A Zn atom (bonded to 5 O; to 4 O without the defect; 3.52 Å from the defect) at an O vacancy (charge +2; the missing O was bonded to 1 Ga and 3 Zn; nearest metals Zn at 2.1 Å, Zn at 2.1 Å, Ga at 2.1 Å, Zn at 2.3 Å and Ga at 3.1 Å) in InGaZnO4 (amorphous) was studied in r²SCAN (remark: not checked against measurements; a learned potential made the glass; without the cell's charged background, about 0.2 eV higher per unit of positive charge; with the core hole its sign may differ), where its initial-state Zn 1s binding energy relative to the average for zinc in the defect-free film equals 0.10 eV and its Zn 1s BE shift (initial state only, same atom, defective minus pristine) equals 0.24 eV.